First-principles data

Formula	System	Method	Result
niobium tungsten sulfide (NbW₃S₈)	2D form	PBEsol	lattice parameter a 3.195 angstrom; cell length b 11.08 angstrom; mean nearest-neighbour distance 2.402 angstrom; thickness between the outermost atoms 3.131 angstrom
zinc-blende SiSn	-	MACE-MPA-0 (machine-learned potential)	average volume per atom 27.3 Å³ per atom